First-principles data

* Rb2KOCl (space group Cmcm): SevenNet-l3i5 (machine-learned potential) isotropic shear modulus μ (Hill approximation) 9.19 GPa, aggregate Young's modulus Y (VRH) 23.22 GPa, VRH Poisson's ratio 0.264, polycrystalline longitudinal sound velocity 3.183 km/s, aggregate shear-wave velocity V_S 1.803 km/s, elastic Debye temperature θ_D 190.6 K
* Hf3TiN4 (space group C2/m): HSE06 electronic density of states near the Fermi level (within about 0.4 eV) 0.298 states/eV per atom
* MnFe4Pt2Ni3 (space group P4mm): r²SCAN electronic density of states near the Fermi level (within about 0.4 eV) 0.666 states/eV per atom, spin polarization near E_F -57.67 %, maximum local spin moment 3.715 μB
* Y5Ru2Au (space group Fmmm): r²SCAN cell parameter a 10.70 angstrom, unit-cell edge length b 10.73 angstrom, unit cell dimension c 13.52 angstrom
* CdZn2S3 (space group P6_3mc), magnesium dopant on a zinc site (site 2 of 2), 1-in-16 replacement: HSE06 calculated widest band gap in the vicinity of the Fermi level 2.707 eV, calculated energy gap between occupied and unoccupied states 2.707 eV
* Na2LaYSe4 (space group P2/m), bromine dopant on a selenium site (next to 1 La, 3 Na and 2 Y), 1-in-16 replacement: r²SCAN cell parameter a 7.362 angstrom, unit-cell edge length b 4.241 angstrom, unit cell dimension c 7.347 angstrom, average bond length at the dopant site (6 nearest neighbors) 3.126 angstrom, relative change in volume per atom -0.244 %
* SrNi4Sn2, (101)-oriented film, slab thickness of about 8 Å: r²SCAN work function φ 3.63 eV
* TaMo7N8 (space group Cm), phosphorus dopant on a nitrogen site (site 5 of 6), 1-in-16 replacement: HSEsol electronic density of states near the Fermi level (within about 0.4 eV) 0.279 states/eV per atom
* NiCuAl2 (space group Fm-3m), (110) surface plane, 6.2 Å slab: GGA-PBEsol work function φ 4.74 eV
* La3AuGa3Ge2 (space group P31m), zinc dopant on a gold site, 1-in-6 replacement: HSE06 (remark: doubtful: the cells may differ in a second way, such as a distortion that only some of them made, so their differences needn't come from the stated change) electronic density of states near the Fermi level (within about 0.4 eV) 0.348 states/eV per atom
* Cu3Au-type NbIr3, molybdenum dopant on an iridium site, 1-in-24 replacement: rev-vdW-DF2 electronic density of states near the Fermi level (within about 0.4 eV) 0.492 states/eV per atom
* Ta3VW2 (space group P4/mmm): GGA-PBEsol electronic density of states near the Fermi level (within about 0.2 eV) 1.016 states/eV per atom, isotropic shear modulus μ (Hill approximation) 67.78 GPa, aggregate Young's modulus Y (VRH) 185.7 GPa, elastic stiffness c11 352.4 GPa, elastic stiffness c12 174.8 GPa, elastic stiffness c13 186.3 GPa
* CoPt5 (space group P-62m), (10-10) surface plane, 12.3 Å slab: WC work function φ 5.24 eV
* CsAc2F7 (space group Cmmm), (100) surface plane, 11.6 Å slab: HISS+SOC calculated min. direct gap 8.094 eV
* EuPd5 (space group Cmmm): GGA-PBEsol electronic density of states near the Fermi level (within about 0.4 eV) 2.129 states/eV per atom, spin polarization near E_F 63.48 %, maximum local spin moment 6.405 μB
* BaCuGa2 (space group Cmcm), (001) surface plane, 14.2 Å slab: GGA-PBEsol E_surf 0.93 J/m²
* Nb3Se4 (space group P6_3/m), silicon dopant on a niobium site, 1-in-12 replacement: GGA-PBEsol electronic density of states near the Fermi level (within about 0.4 eV) 0.444 states/eV per atom
* In3Al5PAs7 (space group Pm), neutral In vacancy (site 2 of 3), 32-atom cell: EV93 (remark: doubtful: the moment doesn't fit the electron count, so bands are partly filled on this k-mesh) calculated widest band gap in the vicinity of the Fermi level 1.262 eV, calculated energy gap between occupied and unoccupied states 0.000 eV
* KYIn2Cl6 (space group R3), Sr substituting for Y, 1 in 4: MS1 (remark: doubtful: it includes the strain energy of another functional's geometry) substitutional energy 1.63 eV
* Co2NiAl (space group R3m), ruthenium dopant on a cobalt site (next to 9 Co and 3 Ni), x_Ru = 25%: LDA electronic density of states near the Fermi level (within about 0.4 eV) 1.163 states/eV per atom, spin polarization near E_F -15.08 %, total spin moment m_s of the cell 2.68 μB, maximum local spin moment 1.198 μB
* Ga3Al3SbP2As3 (space group Cm): GGA-PBEsol average nearest-neighbor distance around P (CN = 4) 2.381 angstrom, average nearest-neighbor distance around Sb (CN = 4) 2.614 angstrom
* Sr2SiF8 (space group C2/m), (001) surface plane, 8.7 Å slab: GGA-PBEsol E_vac − E_CBM 0.69 eV
* LaZn2GaAl, (100)-oriented film, approximately 10 Å in thickness, {100}-oriented in the parent tetragonal frame, lead in place of the outermost aluminum: r²SCAN electronic density of states near the Fermi level (within about 0.2 eV) 0.457 states/eV per atom
* MnNi5, (10-10)-oriented film, thickness ≈ 7 Å, indexed as {11-20} in the underlying hexagonal cell, Co substituted for the outermost Ni: HISS net spin moment 1.72 μB per atom
* MgMoF6 (space group P-31c), vanadium dopant on a molybdenum site, 1-in-6 replacement: r²SCAN (remark: doubtful: the run may have ended in a false, metastable or unconverged electronic or spin state) maximum local spin moment 1.251 μB
* Mo2Cr (space group P-3m1), (0001) surface plane, 7.9 Å slab: LDA work function φ 3.84 eV
* Ru2CoAl2 (space group I4/mmm), (001) surface plane, 21.1 Å slab: r²SCAN E_surf 1.30 J/m²
* MoAl12 (space group Im-3), nickel dopant on an aluminum site, x_Ni = 8.33%: MS2 electronic density of states near the Fermi level (within about 0.4 eV) 0.479 states/eV per atom
* Ta3Al2C (space group P4_132), (001) surface plane, 5.3 Å slab: GGA-PBEsol work function φ 4.00 eV
* Ta4N5, (100)-oriented film, around 14 angstroms thick, outermost nitrogen swapped out for carbon: optPBE-vdW calculated E_g 0.00 eV
* Sc3RhNi2SiGe2 (space group Amm2): GGA-PBEsol reflectance at 589 nm 46.27 %, real part of the complex refractive index at 589 nm 3.345, absorption index k at 589 nm 2.454, real part of the complex refractive index at 193 nm 1.629, absorption index k at 193 nm 2.042
* CoPd7Pt (space group Imm2): GGA-PBEsol mass per unit volume 12.96 g cm⁻³, average nearest-neighbor distance ⟨d_NN⟩ 2.676 angstrom, cell parameter a 3.831 angstrom, unit-cell edge length b 8.171 angstrom, unit cell dimension c 8.178 angstrom, average nearest-neighbor distance around Pt (CN = 12) 2.731 angstrom